Calculated properties

the reaction Ru(acac)2(CO)2(g) + 1/9 (CH3)3CNH2(g) → Ru(s) + Hacac(g) + 16/9 CH3CCH(g) + 2 CO2(g) + 1/9 HCN(g) (Hacac: acetylacetone (enol), acac: acetylacetonate) was studied in CCSD(T) with measured sublimation enthalpies, where its reaction enthalpy at 298 K equals 3.00 eV.

the reaction MoF6(g) + 3 HCOOH(g) → Mo(s) + 3 CO2(g) + 6 HF(g) was studied in ωB97M(2) with measured sublimation enthalpies (remark: the same calculation in ωB97M-V missed its lab check), where its reaction enthalpy at 298 K equals -0.66 eV.

the reaction Ir(acac)3(g) + 15/2 H2(g) → Ir(s) + 6 CO(g) + 9 CH4(g) (acac: acetylacetonate) was studied in ωB97M-V with measured sublimation enthalpies (remark: this method missed its lab check), where its reaction enthalpy at 298 K equals -2.85 eV.